Computed values

Compound; Symmetry; System; Functional; Remark; Formation energy [eV]
NaRa2O6At; Fm-3m; neutral O vacancy, 30-atom cell, from the pure elements; HSE06 hybrid DFT; doubtful: it includes the strain energy of another functional's geometry; 1.76
Y2CN2O2; No. 194; Va_C^{0}, 42-atom cell, from the pure elements; HSE06 hybrid DFT; -; 3.64